DFT results

Within DFT-r2SCAN, a surface Ti vacancy on Si/Ti-terminated TiSi(010) (FeB structure) (ideal truncation of the bulk crystal) (remark: not checked against measurements; may include the magnetism of the slab's underside; uses lower magnetic states in which it wasn't relaxed; this ideal face wouldn't be stable in equilibrium) is found to have an E_f,eff (300 °C, stoichiometric bulk reference) of 0.49 eV.
tetragonal Au₂Be [No. 139] was studied in r2SCAN + SOC + Boltzmann transport (remark: the same calculation in r2SCAN missed its lab check), where its electron mean free path λ along a at 295 K, from the ρλ product and the phonon-limited resistivity equals 9.41 nm, its electron mean free path λ along c at 295 K, from the ρλ product and the phonon-limited resistivity equals 9.34 nm, its current-weighted average electronic mean free path in the a direction at 295 K equals 10.1 nm and its electron mean free path along [001], weighted by contribution to the current, at 295 K equals 9.58 nm.
gaseous BCl(OEt)⁻ (singlet, in loosely held pieces, anion of: chloro(ethoxo)boron) was studied in ωB97X-D3(BJ), where its zero-point energy equals 1.977 eV.
Within HSE06 on r2SCAN geometries, an In atom (neighbours O at 2.14, 2.16, 2.17, 2.26 and 2.29 Å; H at 1.88 Å; nearest metal Zn at 3.18 Å; 1.88 Å from the defect) at an O vacancy holding two H (charge 0; as two H on metals; the missing O was bonded to 2 In and 1 Ga; nearest metals Ga at 1.8 Å, In at 2.1 Å, In at 2.4 Å, Ga at 3.4 Å and Zn at 3.5 Å) in a-InGaZnO (In:Ga:Zn = 3:1:2) (remark: such values missed their lab check, which had only other elements; a learned potential made the glass) is found to have an indium-115 quadrupolar coupling C_Q of 173 MHz and a ηQ of 0.60.
Within TASK, aluminum in place of indium plus added hydrogen close to where amorphous Al₂O₃ meets the (001) surface of bixbyite-phase In₂O₃ (located in bixbyite-type In₂O₃ at a distance of 6.6 Å from interface 1) (remark: one site in one model; shallow levels aren't counted) is found to have an equilibrium charge state at any Fermi energy within the band gap of bixbyite-phase In₂O₃ of 1 e.
MoO2Cl2 adsorbed on m-ZrO₂(1̄11) hydroxylated with 4.5 bridging OH nm⁻² (in-plane cell area 1.33 nm²) was studied in optB88-vdW//r2SCAN+rVV10 (remark: not checked against measurements; includes a rearrangement of the surface), where its molecular E_ads, negative for exothermic adsorption equals -2.38 eV.
A Si atom (bonded to 2 H and 2 I, and to O of the surface) of intact adsorbed SiH2I2 on clean a-InGaZnO₄ slab (coverage 0.86 × 10¹⁴ cm⁻²) was studied in HSE06 ΔSCF on r2SCAN+rVV10 geometries (remark: its lab check passed, but had no case like this; one small patch, and a learned potential made the glass; at best metastable, as a reacted form is lower), where its silicon 2p3/2 ionisation energy referred to the adsorbate-free surface's vacuum level after calibration against a single measured line equals 108.28 eV.
Interstitial Ir (Irᵢ) in alpha-Al₂O₃ [No. 167] (spin-polarized, total moment 0 μB at charge state +3 and 1 μB at charge state +2, not the lowest-energy structure but a metastable one at charge state +2) was studied in DFT-r2SCAN (remark: the same atoms are lower as another defect; such values missed their lab check), where its E_rel (q = +3, from the q = +2 geometry) equals 1.84 eV, its dimensionless Huang–Rhys coupling constant S for the defect relaxing in charge state +3 from its charge +2 geometry equals 28, its effective phonon energy at charge +3, +3/+2 configuration coordinate equals 59 meV, its E_rel (q = +2, from the q = +3 geometry) equals 1.80 eV, its dimensionless Huang–Rhys coupling constant S for the defect relaxing in charge state +2 from its charge +3 geometry equals 31 and its effective phonon energy at charge +2, +3/+2 configuration coordinate equals 52 meV.
Substitutional Co (Co_{Ir}) in Ir was studied in RPBE (remark: the same calculation in PBEsol missed its lab check), where its trace of the relaxation volume tensor equals -2.7 Å3, its slope of the defect formation energy versus biaxial strain in the (111) plane (tensile positive) equals 85 meV/% and its slope of defect formation energy vs. axial tensile strain, uniaxial stress in the [100] direction equals 25 meV/%.
Within optB88-vdW//rev-vdW-DF2, Ru(C₆H₆)(ads) on Ru(0001) (remark: the same calculation in rev-vdW-DF2 missed its lab check) is found to have a formation energy, ΔE_form, using solid Ru, CH₄ gas and H₂ gas as references of 5.59 eV.
An O atom (neighbours Ga at 1.93 Å (which has 4 O), Ga at 1.98 Å (5 O), In at 2.26 Å (5 O), In at 2.39 Å (4 O); 4.22 Å from the defect) at an O vacancy holding one H (charge 0; as H on metal; the missing O was bonded to 2 In and 1 Ga; nearest metals Ga at 1.8 Å, In at 2.3 Å, In at 2.6 Å, In at 3.7 Å and In at 3.7 Å) in a-In-Ga-O (cation ratio In:Ga = 1:1) was studied in DFT-r2SCAN (remark: a learned potential made the glass; it may ionize in a larger cell; this form is never the stable one in HSE06), where its s contribution to the local spin moment in the PAW sphere equals 0.011 electrons and its α minus β p-electron population in the atom's PAW sphere equals 0.047 electrons.
An O atom (bonded to 1 In and 3 Zn; 3.87 Å from the defect) at interstitial H (charge -1; as a hydroxyl; nearest metals Zn at 2.6 Å, Zn at 2.6 Å, Ga at 2.6 Å, Ga at 2.6 Å and In at 2.9 Å) in a-InGaZnO (In:Ga:Zn = 1:1:2) was studied in DFT-r2SCAN (remark: not checked against measurements; a learned potential made the glass; metals trap two of the electrons, and in HSE06 such forms are almost never as stable as charge +1; includes a lasting rearrangement of the glass; without the cell's charged background, about 0.2 eV higher per unit of positive charge; with the core hole its sign may differ), where its initial-state O 1s core-level binding energy shift relative to the O average in the defect-free film equals -0.44 eV and its initial-state O 1s core-level binding energy shift relative to the same atom in the defect-free structure equals -0.08 eV.
Within LAK on r2SCAN geometries, an O atom (bonded to 3 In and 1 Ga; 2.65 Å from the defect) at an O vacancy (charge 0; the missing O was bonded to 3 In and 1 Ga; nearest metals Ga at 1.6 Å, In at 1.9 Å, In at 2.4 Å, In at 2.5 Å and In at 3.7 Å) in a-In-Ga-O (cation ratio In:Ga = 3:1) (remark: such values missed their lab check; a learned potential made the glass; the sign means little, as η is near 1) is found to have an electric quadrupole coupling constant C_Q of the O-17 nucleus of 1.71 MHz.
Within DFT-r2SCAN, a Sn substitutional on Hf (Sn_{Hf}) in monoclinic HfO₂ (charge state 0) is found to have a mean Bader charge on 2 O atoms at 2.0 Å from the defect centre of -1.29 e, a mean Bader charge on 3 O atoms at 2.1 Å from the defect centre of -1.32 e, a Bader charge on a single O atom at 2.2 Å from the defect centre of -1.34 e, a Bader charge on a single O atom at 2.4 Å from the defect centre of -1.34 e, a Bader charge on a single Hf atom at 3.3 Å from the defect centre of 2.65 e and a mean Bader charge on 3 Hf atoms at 3.4 Å from the defect centre of 2.65 e.
Zn(C2H5)(hfac) adsorbed on Cu(111) (hfac: hexafluoroacetylacetonate) was studied in optB88-vdW//rev-vdW-DF2 (remark: the same calculation in rev-vdW-DF2 missed its lab check on binding energies), where its G_ads (harmonic), 10 Pa, 200 °C equals 0.00 eV, its G_ads (harmonic), 10 Pa, 300 °C equals 0.28 eV and its G_ads (harmonic), 10 Pa, 400 °C equals 0.56 eV.
the hcp Ru(0001) / 1 atomic plane of bcc Mo(110) / hcp Ru(0001) junction (layers given from bottom to top, coincidence supercell of 15:14:15 surface cells, strain ≤ 1.8%, close-packed directions rotated by 11° then 11° from one crystal to the next) was studied in LAK + Landauer transport (remark: the same calculation in r2SCAN missed its lab check on sharp joins of pure metals; an idealized interface; a layer is distorted or partly rebuilt), where its specific resistance equals 0.481 fΩ m², its average electron reflection coefficient equals 44.7 % and its Landauer conductance per unit area equals 0.9295 ×10¹⁵ S/m².
Within scalar-relativistic r2SCAN, an isolated system of one neutral nickel atom and one neutral tin atom (different orbitals for different spins, lowest state found) is found to have a ⟨S²⟩ at 0.7 Å of 2.01, a ⟨S²⟩ at 0.8 Å of 2.01, a ⟨S²⟩ at 0.9 Å of 2.01, a ⟨S²⟩ at 1 Å of 2.02, a ⟨S²⟩ at 1.1 Å of 2.06 and a ⟨S²⟩ at 1.2 Å of 2.07.
the HI/β-Si₃N₄(0001) adsorption system with site densities of 6.0 per nm² for NH₂ and 6.0 per nm² for NH (adsorbed without dissociation, 0.67/nm²) was studied in ωB97M-V//r2SCAN+rVV10 (remark: not checked against measurements; at best metastable, as a reacted form is lower in r2SCAN+rVV10), where its adsorption energy (negative if bound) equals -0.27 eV.
SnClBr⁻ formation by electron attachment to gas-phase SnCl₂Br with loss of a neutral chlorine atom was studied in CCSD(T)//ωB97X-D3(BJ) (remark: not checked against measurements), where its thermochemical threshold Eth(0 K) equals 0.17 eV.
Within one-shot HSE06 on r2SCAN+rVV10 orbitals and geometries, a free-standing (112) film of 8 cation layers cut from tetragonal (P42/nmc) Hf0.5Zr0.5O2 (indexed on a 3.6 × 3.6 × 5.2 Å cell, Hf and Zr in alternate planes, at -1.5% biaxial strain, bare) (remark: this method missed its lab check; the k-mesh can miss a band edge) is found to have an ionisation potential from the bulk valence band maximum at the higher-vacuum-level face of 7.97 eV and a bulk-based ionization potential (IP) of the surface with lower E_vac of 7.91 eV.
Within DFT-PBEsol, a W substitutional on Si (W_{Si}) in hexagonal NbSi₂ [No. 180] (remark: not checked against measurements) is found to have a formation energy above that of the most favorable W site, at the Nb-rich extreme where the formation energy of a native defect falls to zero of 0.00 eV, a formation energy above that of the most favorable W site, at the Si-rich extreme where the formation energy of a native defect falls to zero of 6.33 eV and a relative formation energy of W (most stable site = 0) at chemical potentials midway between the two limits of 3.06 eV.
gaseous SeO2F (name: fluorodioxoselenium) was studied in ωB97M-V//ωB97X-D3(BJ), where its energy change of the anion on relaxation from the neutral geometry equals -0.40 eV.
An In atom (bonded to 6 O; 2.59 Å from the defect) at interstitial H (charge -1; as a hydroxyl; nearest metals Zn at 2.5 Å, Zn at 2.6 Å, In at 2.6 Å, In at 2.6 Å and In at 2.8 Å) in amorphous In-Zn oxide (In:Zn = 2:1) was studied in DFT-r2SCAN (remark: not checked against measurements; a learned potential made the glass; it may ionize in a larger cell; metals trap two of the electrons, and in HSE06 such forms are almost never as stable as charge +1; includes a lasting rearrangement of the glass; without the cell's charged background, about 0.2 eV higher per unit of positive charge; with the core hole its sign may differ), where its initial-state In 1s core-level binding energy shift relative to the In average in the defect-free film equals 0.21 eV and its initial-state In 1s core-level binding energy shift relative to the same atom in the defect-free structure equals 0.02 eV.
Within PBEsol on rescaled r2SCAN geometries, a free-standing 0.77 nm thick (100) film of orthorhombic NiSi [No. 62] (12 atomic layers, Si termination top and bottom, bulk-truncated d12(Si–Ni) = 0.87 Å, ordered Cl adatoms (5.4 nm⁻²) on the top face only) is found to have a N(EF) per atom of the conductor of 0.403 states/(eV atom).
Within HSE06 on r2SCAN+rVV10 geometries, polar orthorhombic HfO₂ with Ce substituting for 6.25% of the cations ((001)-oriented film at -1% biaxial strain, single Hf₃₀Ce₂O₆₄ special quasirandom structure, lowest unconstrained polarization-switching path found for 32 formula units) is found to have a calculated energy band gap (at the transition state) of 4.14 eV.
A Zn atom (bonded to 4 O; 2.49 Å from the defect) at an O vacancy holding two H (charge +2; as one H on metal and a hydroxyl; the missing O was bonded to 2 Ga and 1 Zn; nearest metals Ga at 1.9 Å, Ga at 2.0 Å, Zn at 2.9 Å, Ga at 3.3 Å and Ga at 3.3 Å) in a-InGaZnO (In:Ga:Zn = 1:3:2) was studied in DFT-r2SCAN (remark: such values missed their lab check; a learned potential made the glass; the sign means little, as η is near 1), where its ⁶⁷Zn quadrupolar coupling constant C_Q equals -11.6 MHz and its ηQ equals 0.97.
An In atom (bonded to 5 O; 3.48 Å from the defect) at an O vacancy (charge +2; the missing O was bonded to 2 Ga and 1 Zn; nearest metals Zn at 2.1 Å, Ga at 2.3 Å, Ga at 2.8 Å, Zn at 3.1 Å and In at 3.1 Å) in a-InGaZnO (In:Ga:Zn = 2:1:2) was studied in HSE06 on r2SCAN geometries (remark: such values missed their lab check, which had only other elements; a learned potential made the glass), where its indium-115 quadrupolar coupling C_Q equals -187 MHz.
The reaction O-H* + Ru(dmbd)(CO)3 → O-Ru(CO)3(dmbd·H)* (Ru(dmbd)(CO)3 = tricarbonyl(2,3-dimethylbutadiene)ruthenium) at a full inhibitor layer of bis(dimethylamino)dimethylsilane (bound by SiMe2(NMe2)2 + H* → SiC4H12N* + C2H7N; 2.1 per nm²) on amorphous SiO2 with 4.1 OH per nm² (1.45 nm² cell, gas at 10 Pa) was studied in transition-state theory on r2SCAN+rVV10 (remark: not checked against measurements; one patch of a glass that a learned potential made; the slab has a lower form; with estimated vibrations), where its log10 of the first-order pre-exponential factor for reaction of the adsorbed species in s⁻¹ at 250 °C equals 11.1 and its log10 of the rate constant from the adsorbed state in s⁻¹ at 250 °C equals -14.7.
Within r2SCAN+rVV10, Cl-doped monolayer MoS₂, Cl substituting for S at 5.7 nm⁻² (1.40 nm² slab cell) (remark: a rebuilt layer, which a real surface needn't reach; from a provisional projection) is found to have an average Cl–Mo ICOHP of added Cl bonded to 3 Mo of -2.27 eV and a ⟨ICOBI⟩(Cl–Mo), added Cl, CN_Mo = 3 of 0.32.
the gas-phase ligand exchange Cu(Me-amd) + Al(CH3)3 → Cu(CH3) + Al(Me-amd)(CH3)2 (Me-amd: N,N'-dimethylacetamidinate) was studied in ωB97M-V//ωB97X-D3(BJ) (remark: not checked against measurements), where its reaction enthalpy ΔHr (298 K) equals -121.9 kJ mol⁻¹, its ΔGr at 1 bar and 100 °C equals -113.3 kJ mol⁻¹, its ΔGr at 1 bar and 200 °C equals -110.9 kJ mol⁻¹, its ΔGr at 1 bar and 300 °C equals -108.6 kJ mol⁻¹ and its ΔGr at 1 bar and 400 °C equals -106.2 kJ mol⁻¹.
Within PBEsol on rescaled r2SCAN geometries, a free-standing 1.17 nm thick (001) film of tetragonal MoSi₂ [No. 139] (9-atomic-layer slab, Si-terminated on both sides, unrelaxed spacing of 1.29 Å to the subsurface Mo layer) is found to have a DOS at EF of 0.194 states/(eV atom).
B on C's site in 3C-SiC [F-43m] (in its lowest form at each charge) was studied in DFT-HSE06 (remark: the spin is unsure; not checked against measurements), where its trace of the relaxation volume tensor for q = +1, EF at the VBM equals 4.7 Å3, its V_rel (q = +1, EF = CBM) equals 4.3 Å3, its dE_f/dε_∥ ((001) biaxial strain, tension positive, charge state +1, EF = E_VBM) equals -90 meV/%, its rate of change of the formation energy with uniaxial-stress tensile strain along [110], q = +1, Fermi energy at the valence band edge, lowest value over orientations equals -75 meV/% and its max. dE_f/dε over orientations (uniaxial stress ∥ [110], tensile ε > 0, q = +1, EF = E_VBM) equals -19 meV/%.